Computed values

| Crystal | Space group | System | Theory | Remark | Result |
|---|---|---|---|---|---|
| strontium scandium oxide Sr<sub>2</sub>Sc<sub>2</sub>O<sub>5</sub> | Ima2 | neutral O vacancy defect | r²SCAN | - | change of the net moment by a vacancy 0.00 μB |
| lanthanum bismuth tin oxide La<sub>2</sub>Bi<sub>4</sub>Sn<sub>6</sub>O<sub>21</sub> | Fdd2 | - | r²SCAN | - | density 7.78 g/cm³; energy above competing phases -1 meV/atom; cohesive energy 4.94 eV/atom |
| NdTiSbO<sub>6</sub> | P-1 | - | G0W0 with the Bethe-Salpeter equation (from r2SCAN) | 4f levels left out | computed optical gap by G0W0 and the Bethe-Salpeter equation 4.20 eV; energy of the lowest direct exciton by G0W0 and the Bethe-Salpeter equation 4.20 eV; computed binding energy of the exciton that the optical gap counts 0.52 eV |
| Ca<sub>3</sub>Ga<sub>2</sub>As<sub>2</sub>S<sub>2</sub> | R-3m | - | r²SCAN | - | shear modulus 44 GPa; Young's modulus 106 GPa |